First-principles data

With PBEsol, we obtain for InN₄Sc₃ in Pmmm ((010)-plane biaxial strain: -1.2%) a total energy per atom referenced to zero strain of 4.515 meV/atom and an average in-plane stress (tensile positive) of -5.299 GPa.

Calculations on Al₄AuZn in I4₁/amd (with the lattice vectors of NiZnAl₄) with PBEsol yield a density of states N(E) averaged over approximately EF ± 0.4 eV of 0.213 states/eV per atom.

With PBEsol, we obtain for CdCu₂PbS₄ in I4̄2m a C33 of 84.78 GPa, a C44 of 27.23 GPa, a VRH Poisson's ratio of 0.362, a vL (polycrystal) of 4.160 km/s, a transverse sound velocity vt of the polycrystalline aggregate of 1.935 km/s and a Debye temperature (elastic) of 233.2 K.

With WC, we obtain for Ag₂Cl₆InNa in R3 ((0001)-plane biaxial strain: -3%) a total energy per atom referenced to zero strain of 6.077 meV/atom and an average in-plane stress (tensile positive) of -1.296 GPa.

With SevenNet-l3i5 (machine-learned potential), we obtain for HfNiRh₂ in P4/mmm a G_Hill of 61.12 GPa, a Young's modulus (Voigt–Reuss–Hill average) of 165.5 GPa, a C11 of 254.7 GPa, a C12 of 128.8 GPa, a C13 of 167.7 GPa and a C33 of 282.3 GPa.

Calculations on Zn2Cd2SeTe3 in Amm2 with LDA yield an electron effective mass m* of 0.06 m_e.

With HSEsol+SOC, we obtain for Rh₂ZnZr in Fm3̄m an average volume per atom of 15 Å3/atom.

Calculations on AsCd₂P₃Si₂ in C2 with r2SCAN yield a static dielectric constant of 13.

Calculations on ZnSiSb2 in I-42d with HSE06 yield an a-axis length of 6.080 Å, a length of lattice vector c of 11.94 Å, a density of 5.071 g cm⁻³, a ⟨dNN⟩ of 2.603 Å, a shortest Zn–X distance (X in the first shell) of 2.645 Å and a maximum distance from Zn to its first-shell neighbors of 2.645 Å.

With PBEsol, we obtain for PbGe in C2/m (at 2 GPa) an average volume per atom of 30 Å3/atom.

With PBEsol, we obtain for KNa₂S₃SbSe in Cm a formation enthalpy of -0.8 eV atom⁻¹.

With HSE06, we obtain for CuNiSi₄ in R3̄m a formation enthalpy of 0.0 eV atom⁻¹.